[r2SCAN+rVV10] Rb2SnTeS2 in C2/m: nearest-neighbour Sn–S distance = 2.34 Å, nearest-neighbour Sn–Te distance = 2.68 Å, nearest-neighbour Rb–S distance = 3.20 Å
[r2SCAN+U] Ca2MgMn2O8·2H2O in P-1, No. 2: nearest-neighbour O–H distance = 1.00 Å, nearest-neighbour Mn–O distance = 1.65 Å, nearest-neighbour Mg–O distance = 2.02 Å, nearest-neighbour Ca–O distance = 2.34 Å
[r²SCAN] IrGa2Sn in Cmcm: nearest-neighbour Ir–Sn distance = 2.62 Å, nearest-neighbour spacing d(Ga–Ga) = 2.63 Å
[r²SCAN] CaRh2Ga2B in P4/mmm: nearest-neighbour Rh–B distance = 2.06 Å, nearest-neighbour spacing d(Ga–Ga) = 2.51 Å, nearest-neighbour Ca–B distance = 2.82 Å
[r²SCAN] CaRh2As2 in P4/nmm, No. 129: nearest-neighbour Rh–As distance = 2.42 Å, nearest-neighbour Ca–As distance = 3.22 Å
[r²SCAN] Ta2IrPd in P4/mmm: nearest-neighbour Ta–Ir distance = 2.78 Å, nearest-neighbour spacing d(Pd–Pd) = 2.83 Å
[r2SCAN+rVV10] Ba2RuPtP in P4/nmm, No. 129: nearest-neighbour Ru–P distance = 2.37 Å, nearest-neighbour Ba–Pt distance = 3.01 Å
[r²SCAN] Li2Cu3(SeO3)2(SeO4)2 in C2/c, No. 15: nearest-neighbour Se–O distance = 1.64 Å, nearest-neighbour Cu–O distance = 1.90 Å, nearest-neighbour Li–O distance = 1.99 Å
[r²SCAN] ZnMnSe2 in P3m1: nearest-neighbour Zn–Se distance = 2.46 Å, nearest-neighbour Mn–Se distance = 2.51 Å
[r²SCAN] La6RhZn2 in P-62m, No. 189: nearest-neighbour La–Rh distance = 2.90 Å, nearest-neighbour La–Zn distance = 3.30 Å
[r2SCAN+rVV10] C10H7NS in P-1: nearest-neighbour C–H distance = 1.08 Å, nearest-neighbour C–N distance = 1.16 Å, nearest-neighbour spacing d(C–C) = 1.38 Å, nearest-neighbour C–S distance = 1.73 Å
[r²SCAN] AlPO4 in P-1, No. 2: nearest-neighbour P–O distance = 1.52 Å, nearest-neighbour Al–O distance = 1.73 Å